{"formula": "PtIn2GeO6", "sg": "R3", "case": "+1.2% uniaxial strain along [0001]", "xc": "MACE-MPA-0 (machine-learned potential)", "uniaxial tensile stress (negative in compression) [GPa]": 1.815}
{"formula": "tetragonal AuV", "sg": "P4/mmm", "xc": "LDA (VWN)", "remark": "not the ground state; doubtful", "DOS within ~0.2 eV of EF [states/eV per atom]": 1.298, "avg. Fermi velocity vF [10⁵ m/s]": 3.435}
{"formula": "CaSF", "sg": "C2/m", "xc": "PBEsol", "remark": "without LO-TO splitting", "top zone-centre optical mode [1/cm]": 534}
{"formula": "orthorhombic VLuPO", "sg": "Pmma", "xc": "PBEsol", "computed bandgap energy [eV]": 0.00}
{"formula": "CeIrAl4Ga2", "sg": "P4/mmm", "xc": "PET-OMat-S (machine-learned potential)", "atomic volume [Å^3/atom]": 18.7}
{"formula": "tetragonal SnPtRhSc", "sg": "I4̄m2", "xc": "r2SCAN", "atomic volume [Å^3/atom]": 16.9}
{"formula": "cubic Cu₇Nb", "sg": "Fm3̄m", "xc": "MACE-MPA-0 (machine-learned potential)", "Hill-averaged shear modulus GH [GPa]": 43.73, "E_Hill [GPa]": 118.5, "elastic stiffness constant C11 [GPa]": 163.7, "elastic stiffness constant C12 [GPa]": 122.7, "elastic stiffness constant C44 [GPa]": 72.17, "polycrystalline Poisson's ratio ν (Hill average)": 0.355}
{"formula": "tetragonal Rb₂TeCl₄Br₂", "sg": "I4/mmm", "case": "[110] axis strained uniaxially by -0.8%", "xc": "HSE06", "electron effective mass m* [m₀]": 0.56}
{"formula": "Ga6NSb5", "sg": "P3m1", "xc": "PET-OMat-S (machine-learned potential)", "heat of formation [eV/atom]": 0.04}
{"formula": "rhombohedral Al₂CdSiO₆", "sg": "R3", "xc": "r2SCAN", "ρ [g/cm3]": 5.118, "mean nearest-neighbour (NN) spacing [Å]": 1.851, "length of lattice vector a [Å]": 4.981, "cell length c [Å]": 26.32}
{"formula": "orthorhombic Zn₃P₂O₈", "sg": "Cmce", "xc": "r2SCAN", "ρ [g/cm3]": 4.403, "mean nearest-neighbour (NN) spacing [Å]": 1.622, "length of lattice vector a [Å]": 6.144, "b [Å]": 13.39, "cell length c [Å]": 7.080, "average distance from the Zn site to its 6 nearest neighbors [Å]": 2.282, "experiment": "Zn3P2O8 (monoclinic, C2/c): density = 3.83 g/cm³"}
{"formula": "trigonal Pt₃NiO₈", "sg": "P3̄m1", "case": "+1.5% equibiaxial strain in (0001)", "xc": "r2SCAN+rVV10", "lattice strain perpendicular to the (0001) planes [%]": -1.949}
{"formula": "tetragonal In₂Co₂Ir₂FeMn", "sg": "P4̄m2", "case": "P4̄m2 site ordering, fraction of unlike pairs = 67%", "xc": "r2SCAN", "atomic volume [Å^3/atom]": 14.7}
{"formula": "BaSrCd2", "sg": "R3m", "xc": "r2SCAN", "DOS within ~0.2 eV of EF [states/eV per atom]": 0.830, "avg. Fermi velocity vF [10⁵ m/s]": 3.506, "Hill-averaged shear modulus GH [GPa]": 8.18, "E_Hill [GPa]": 20.79, "elastic stiffness constant C11 [GPa]": 42.90, "elastic stiffness constant C12 [GPa]": 14.31}
{"formula": "hexagonal Hf₃YN₄", "sg": "P6₃/mmc", "xc": "r2SCAN", "length of lattice vector a [Å]": 3.243, "cell length c [Å]": 21.48, "ρ [g/cm3]": 11.55, "mean nearest-neighbour (NN) spacing [Å]": 2.269}
{"formula": "trigonal HfInNaF₆", "sg": "P312", "xc": "r2SCAN", "atomic volume [Å^3/atom]": 18.1}
{"formula": "Rh", "sg": "Fm-3m", "xc": "LDA (VWN)", "DOS within ~0.2 eV of EF [states/eV per atom]": 1.324, "avg. Fermi velocity vF [10⁵ m/s]": 6.077}
{"formula": "tetragonal GaBa₂O₃Br", "sg": "P4/nmm", "case": "at 3 gigapascals", "xc": "PET-OMAD-S (machine-learned potential)", "atomic volume [Å^3/atom]": 17.4}
{"formula": "cubic BiAlBa₂O₆", "sg": "Fm3̄m", "xc": "SevenNet-0 (machine-learned potential)", "remark": "without LO-TO splitting", "top zone-centre optical mode [1/cm]": 565}
{"formula": "orthorhombic Hg₄PbS₃Se₂", "sg": "Imm2", "xc": "r2SCAN", "electron effective mass m* [m₀]": 0.12}
{"formula": "cubic Sc₆Mg₂O", "sg": "Fm3̄m", "xc": "AM05", "DOS within ~0.2 eV of EF [states/eV per atom]": 1.091}
{"formula": "MnGeI4", "sg": "C2/m", "xc": "rVV10", "atomic volume [Å^3/atom]": 35.2}
{"formula": "rhombohedral Sr₂NaKCl₆", "sg": "R3", "case": "[112̄0] axis strained uniaxially by +1.5%", "xc": "PBEsol", "atomic volume [Å^3/atom]": 30.6}
{"formula": "tetragonal NbNa₂Br₄I₂", "sg": "I4/mmm", "xc": "SOGGA", "DOS within ~0.2 eV of EF [states/eV per atom]": 0.798}
{"formula": "cubic Cu₄CoNb", "sg": "F4̄3m", "case": "+1.5% equibiaxial strain in (001)", "xc": "r2SCAN", "elastic strain energy [meV atom⁻¹]": 5.480, "mean in-plane normal stress in the tension-positive convention [GPa]": 4.661}
{"formula": "inverse perovskite SnCa₃O", "case": "uniaxial [111] strain of +1.5%, laterally clamped", "xc": "PBEsol", "elastic strain energy [meV atom⁻¹]": 1.842, "uniaxial tensile stress (negative in compression) [GPa]": 1.911}
{"formula": "tetragonal Au₅Ti₃", "sg": "P4/mmm", "xc": "r2SCAN", "atomic volume [Å^3/atom]": 17.0}
{"formula": "tetragonal Ag₅FCl₄", "sg": "I4/mmm", "xc": "GFN1-xTB (tight binding)", "remark": "doubtful", "harmonic average of the effective mass of holes over crystal directions [m₀]": 6.710}
{"formula": "ZrAu2Al", "sg": "P63/mmc", "case": "-2.4% biaxial strain in the (0001) plane", "xc": "HSE06", "DOS within ~0.2 eV of EF [states/eV per atom]": 0.429}
{"formula": "rocksaline WMgN₂", "case": "+2% equibiaxial strain in (0001)", "xc": "HSE06", "remark": "doubtful: two programs disagree under PBEsol", "electron effective mass m* [m₀]": 0.39}
{"formula": "tetragonal Hf₂SiGeO₈", "sg": "I4̄m2", "xc": "PBEsol", "computed bandgap energy [eV]": 4.82}
{"formula": "trigonal Pt₂Co₃", "sg": "P3̄m1", "case": "+0.75% equibiaxial strain in (0001)", "xc": "SOGGA11", "magnetization M [μB per atom]": 1.10}